compound & case & method & remark & result \\
\hline
amorphous In-Ga-Zn oxide (In:Ga:Zn = 3:2:1) & H atom (neighbours Ga at 1.64 Å (which has 4 O), Zn at 1.68 Å (3 O); nearest O at 2.43 and 2.59 Å) at an O vacancy holding one H (charge 0; as H on metal; the missing O was bonded to 1 In, 1 Ga and 2 Zn; nearest metals Zn at 1.9 Å, Ga at 1.9 Å, Zn at 2.4 Å, In at 2.4 Å and Ga at 2.6 Å) & LAK on r2SCAN geometries & a learned potential made the glass; this form is never the stable one in HSE06 & s-projected atomic spin population (PAW sphere) 0.004 electrons \\
amorphous In-Ga-Zn oxide (In:Ga:Zn = 1:1:4) & Zn atom (neighbours O at 1.89, 1.92 and 2.05 Å; nearest metal Ga at 2.87 Å; 2.05 Å from the defect) at an O vacancy with one H 2.5 Å away (charge 0; as H on metal; the missing O was bonded to 1 In, 1 Ga and 2 Zn; the metals nearest to the vacant site are Ga at 1.8 Å, Zn at 2.1 Å, In at 2.4 Å, Zn at 2.5 Å and Ga at 3.3 Å) & r²SCAN & a learned potential made the glass; this form is never the stable one in HSE06 & s-projected atomic spin population (PAW sphere) 0.013 electrons; p-orbital spin population in the atom's PAW sphere 0.032 electrons; d component of the site-projected spin magnetisation (PAW sphere) 0.017 electrons \\
amorphous 1:4:1 indium-gallium-zinc oxide & Ga atom (neighbours O at 1.85, 1.88 and 1.89 Å; H at 1.60 Å; nearest metal In at 3.04 Å; 1.6 Å from the defect) at an O vacancy holding one H (charge 0; as H on metal; the missing O was bonded to 2 Ga and 1 Zn; nearest metals Ga at 1.8 Å, Ga at 1.9 Å, Zn at 2.1 Å, Zn at 3.5 Å and In at 3.7 Å) & r²SCAN & a learned potential made the glass; it may ionize in a larger cell; this form is never the stable one in HSE06 & s-projected atomic spin population (PAW sphere) 0.063 electrons; p-orbital spin population in the atom's PAW sphere 0.048 electrons; d component of the site-projected spin magnetisation (PAW sphere) 0.001 electrons \\
melt-quenched amorphous InGaZnO4 (quench rate 270 K/ps) & O atom (neighbours Ga at 1.86 Å (which has 4 O), Zn at 2.01 Å (4 O), Zn at 2.06 Å (4 O), In at 2.43 Å (4 O); 5.17 Å from the defect) at an O vacancy holding one H (charge 0; as H on metal; the missing O was bonded to 2 In and 2 Zn; nearest metals Zn at 1.7 Å, Zn at 1.8 Å, Ga at 2.7 Å, In at 2.7 Å and Ga at 3.3 Å) & r²SCAN & a learned potential made the glass; it may ionize in a larger cell; this form is never the stable one in HSE06 & s-projected atomic spin population (PAW sphere) 0.010 electrons; p-orbital spin population in the atom's PAW sphere 0.056 electrons \\
amorphous 1:1:2 indium-gallium-zinc oxide & Zn atom (neighbours O at 1.91, 1.92 and 1.99 Å; nearest metal Zn at 2.74 Å; 2.15 Å from the defect) with the most spin in its sphere at an O vacancy with one H 4.3 Å away (charge 0; as H on metal; the missing O was bonded to 2 In and 2 Zn; the metals nearest to the vacant site are Zn at 1.9 Å, In at 2.1 Å, Zn at 2.2 Å, Zn at 2.6 Å and Zn at 3.2 Å) & HSE06 on r2SCAN geometries & a learned potential made the glass; it may ionize in a larger cell; this form is never the stable one in HSE06 & s-projected atomic spin population (PAW sphere) 0.041 electrons; p-orbital spin population in the atom's PAW sphere 0.037 electrons; d component of the site-projected spin magnetisation (PAW sphere) 0.004 electrons \\
amorphous In-Ga oxide (In:Ga = 1:2) & Ga atom (neighbours O at 1.87, 1.94, 1.99, 2.02 and 2.07 Å; nearest metal Ga at 2.86 Å; 1.95 Å from the defect) at an O vacancy with one H 2.5 Å away (charge 0; as H on metal; the missing O was bonded to 1 In and 3 Ga; the metals nearest to the vacant site are Ga at 1.8 Å, Ga at 2.0 Å, Ga at 2.3 Å, In at 2.6 Å and Ga at 3.2 Å) & HSE06 on r2SCAN geometries & a learned potential made the glass; this form is never the stable one in HSE06 & s-projected atomic spin population (PAW sphere) 0.011 electrons; p-orbital spin population in the atom's PAW sphere 0.017 electrons; d component of the site-projected spin magnetisation (PAW sphere) 0.009 electrons \\
amorphous 1:2:1 indium-gallium-zinc oxide & Zn atom (neighbours O at 1.90, 1.93 and 2.01 Å; nearest metal Ga at 3.18 Å; 2.15 Å from the defect) at an O vacancy holding one H (charge 0; as H on metal; the missing O was bonded to 1 In, 1 Ga and 1 Zn; nearest metals Ga at 1.8 Å, Zn at 2.2 Å, In at 2.5 Å, Zn at 3.2 Å and Ga at 3.2 Å) & r²SCAN & a learned potential made the glass; this form is never the stable one in HSE06 & s-projected atomic spin population (PAW sphere) 0.009 electrons; p-orbital spin population in the atom's PAW sphere 0.014 electrons; d component of the site-projected spin magnetisation (PAW sphere) 0.008 electrons \\
amorphous In-Ga oxide (In:Ga = 1:5) & H atom (neighbours Ga at 1.61 Å (which has 3 O), In at 2.33 Å (4 O); nearest O at 2.37 and 2.56 Å) at an O vacancy with one H 2.8 Å away (charge 0; as H on metal; the missing O was bonded to 1 In and 2 Ga; the metals nearest to the vacant site are Ga at 2.1 Å, In at 2.2 Å, Ga at 2.6 Å, In at 2.8 Å and Ga at 3.2 Å) & LAK on r2SCAN geometries & a learned potential made the glass; this form is never the stable one in HSE06 & s-projected atomic spin population (PAW sphere) 0.007 electrons \\
amorphous 10:1:1 indium-gallium-zinc oxide & O atom (neighbours Ga at 1.93 Å (which has 4 O), In at 2.10 Å (4 O), In at 2.26 Å (5 O), In at 2.29 Å (4 O); 5.27 Å from the defect) at an O vacancy holding one H (charge 0; as H on metal; the missing O was bonded to 2 In and 1 Ga; nearest metals Ga at 2.1 Å, In at 2.4 Å, In at 2.8 Å, In at 3.2 Å and In at 3.5 Å) & r²SCAN & a learned potential made the glass; it may ionize in a larger cell; this form is never the stable one in HSE06 & s-projected atomic spin population (PAW sphere) 0.010 electrons; p-orbital spin population in the atom's PAW sphere 0.049 electrons \\
amorphous Ga-Zn oxide (Ga:Zn = 2:1) & Ga atom (neighbours O at 1.86, 1.87 and 1.87 Å; nearest metal Ga at 2.75 Å; 1.97 Å from the defect) with the most spin in its sphere at an O vacancy holding one H (charge 0; as H on metal; the missing O was bonded to 3 Ga; nearest metals Ga at 1.7 Å, Ga at 2.0 Å, Ga at 2.0 Å, Zn at 3.5 Å and Ga at 3.5 Å) & r²SCAN & a learned potential made the glass; this form is never the stable one in HSE06 & s-projected atomic spin population (PAW sphere) 0.111 electrons; p-orbital spin population in the atom's PAW sphere 0.096 electrons; d component of the site-projected spin magnetisation (PAW sphere) 0.005 electrons \\
amorphous In-Ga oxide (In:Ga = 1:1) & H atom (neighbours Ga at 1.55 Å (which has 3 O), In at 1.95 Å (6 O); nearest O at 2.33 and 2.38 Å) at an O vacancy with one H 3.1 Å away (charge 0; as H on metal; the missing O was bonded to 1 In and 2 Ga; the metals nearest to the vacant site are Ga at 1.9 Å, Ga at 2.2 Å, In at 2.2 Å, Ga at 2.6 Å and Ga at 3.5 Å) & HSE06 on r2SCAN geometries & a learned potential made the glass; it may ionize in a larger cell; this form is never the stable one in HSE06 & s-projected atomic spin population (PAW sphere) 0.002 electrons \\
amorphous 4:2:3 indium-gallium-zinc oxide & Zn atom (neighbours O at 1.92, 2.01 and 2.14 Å; nearest metal Zn at 2.68 Å; 3.04 Å from the defect) with the most spin in its sphere at an O vacancy holding one H (charge 0; as H on metal; the missing O was bonded to 3 In; nearest metals In at 2.0 Å, In at 2.0 Å, In at 2.3 Å, Zn at 2.8 Å and Zn at 3.0 Å) & LAK on r2SCAN geometries & a learned potential made the glass; it may ionize in a larger cell; this form is never the stable one in HSE06 & s-projected atomic spin population (PAW sphere) 0.123 electrons; p-orbital spin population in the atom's PAW sphere 0.074 electrons; d component of the site-projected spin magnetisation (PAW sphere) -0.012 electrons \\